DFT results

Cu (copper) (Fm-3m, No. 225), Y replacing Cu at the peak of the γ-surface path for a 1/2[1-10] displacement on (110) by r²SCAN (remark: not checked against measurements; the reference site may not be converged) → segregation energy (on the site nearest the fault plane, negative if bound) -0.686 eV